First-principles data

| compound | space group | system | method | remark | result |
|---|---|---|---|---|---|
| HfAs2O7 | P21/c | - | HSE06 hybrid DFT | - | net spin moment 0.00 Bohr magnetons per atom |
| CaLa(O2)2F | P1 | - | HSE06 hybrid DFT | - | computed band gap 5.37 eV |
| W₃TiSi₈ | No. 123 | - | r2SCAN meta-GGA | - | cell volume per atom 13.5 Å³/atom |
| SrCaO₄ | No. 12 | - | r2SCAN+rVV10 | - | density 3.86 g/cm³; energy above the convex hull of competing phases 40 meV/atom; crystal binding energy relative to isolated atoms 4.75 eV per atom |
| HgSn2Se3 | C2/m | - | r2SCAN+rVV10 | - | ΔEf -0.35 eV per atom |
| Al₁₉Ga₅Fe₇ | No. 146 | (112̄3) slab, spin polarization neglected | r2SCAN meta-GGA | perhaps lowered by a distortion | surface formation energy 1.62 J m⁻² |
| MnGa2O4 | Fd-3m | temperature: 300, grain: 50, mass of: Ga, mass: 114.8 | Boltzmann equation in PET-OMat, on a structure that the potential relaxed and DFT didn't, with Ga's mass set to 114.8 | - | mean phonon thermal conductivity at 300 K from ML-potential Boltzmann transport with mass substitution on one element 11.32 W m-1 K-1; phonon thermal conductivity κph in the best heat-conducting direction at 300 K with the mass of one atomic species altered (Boltzmann transport, machine learning interatomic potential) 11.32 W m-1 K-1; Boltzmann-transport lattice thermal conductivity κl along the poorest-conducting direction at 300 K from a machine-learned force field after mass substitution on one element 11.32 W m-1 K-1; ratio of κph along the most conductive direction to that along the least conductive at 300 K with one element assigned a different mass (Boltzmann transport, ML force field) 1.00; MLIP-BTE mean phonon thermal conductivity κph at 300 K with no isotopic disorder and the atomic mass of one element replaced 11.41 W m-1 K-1; MLIP-BTE average phonon linewidth normalized by frequency at 300 K with mass substitution on one element 2.36 % |
| RhNdSe | No. 194 | - | r2SCAN meta-GGA | - | cell volume per atom 20.8 Å³/atom |
| Sn₅AlK | No. 1 | temperature: 300 | Boltzmann equation in r2SCAN+rVV10 | - | r2SCAN BTE lattice thermal conductivity at 300 K, averaged over x, y and z 0.73 W m-1 K-1; lowest directional κL at 300 K (r2SCAN, phonon BTE) 0.62 W m-1 K-1; highest-to-lowest directional ratio of lattice thermal conductivity κl at 300 K obtained by solving the BTE with r2SCAN force constants 1.36; average frequency-normalised phonon linewidth at 300 K (Boltzmann transport, r2SCAN) 3.99 %; relative coherence contribution to the lattice thermal conductivity at 300 K (BTE, r2SCAN) 11.95 % |
| CaNaRbI₃Br | No. 62 | - | r2SCAN meta-GGA | - | density 3.71 g/cm³; energy above the convex hull of competing phases 16 meV/atom; crystal binding energy relative to isolated atoms 3.09 eV per atom |
| SnMg₄BaSb₂ | No. 166 | temperature: 900, bands: hse06, carriers: electrons, doping: 19 | derived from AMSET without the carriers' screening of phonons (r2SCAN's bands fitted to HSE06's, with spin-orbit coupling), and from the phonons' Boltzmann equation (r2SCAN) | - | peak n-type ZT at 900 K with the lattice thermal conductivity scaled from 300 K 0.95 |
| HBO₂ | No. 4 | - | r2SCAN meta-GGA | - | net spin moment 0.00 Bohr magnetons per atom |